Computed values

tantalum disilicide (space group No. 151), neutral H_i center, 27-atom cell, Si-rich
functional: GGA-PBE
energy of formation: 0.96 eV

aluminium phosphide (space group No. 44), neutral V_Al center, under -1% of biaxial strain in the (110) plane, 32-atom cell, Al-rich
functional: PBEsol+D3(BJ)
remark: doubtful: it includes the strain energy of another functional's geometry
energy of formation: 5.30 eV